Simulation summary

1. La3CoBi (I4/mcm), (100) surface, 11.2 Å film: PBEsol calculated bandgap 0.0 eV
2. Co3Pd2CuSe8 (R3m), Pt substituting for Pd (4-fold site), 1 in 4: vdW-DF-cx (remark: doubtful: it includes the strain energy of another functional's geometry) energy of substitution 0.5 eV
3. FeBi₂F₈ (C2/m), (110)-oriented surface, d_slab = 11.5 Å: HSE06 mean nearest-neighbour distance 2.097 angstrom, geometric slab thickness excluding atomic radii 11.22 angstrom, shortest interatomic contact 2.011 angstrom
4. Cu2In2SiS6 (Cc): DD-r2SCANH calculated maximum bandgap in the neighbourhood of the Fermi energy 1.776 eV, calculated electronic gap between occupied and empty levels 1.776 eV